Calculated properties

Compound; Case; Theory; Remark; Centroid of the second-lowest Ti d resonance in the conduction band, measured from the valence band maximum [eV]; Minimum energy of the second-lowest Ti d band within the conduction band, measured from the valence-band edge [eV]; top of the second-lowest Ti d level in the conduction band above the valence band edge [eV]; Occupation of the second-lowest Ti d level in the conduction band [%]; Second-lowest Ti d conduction-band level weight on Ti [%]
rutile GeO2 (P42/mnm) with Ti/(Ti+Ge) = 4.17% (1.5×10²¹ cm⁻³); periodic dopants in charge state q = 0, undoped lattice parameters from r2SCAN, w/o SOC; TASK on r2SCAN geometries; not checked against measurements; 6.19; 5.82; 6.58; 0.0; 46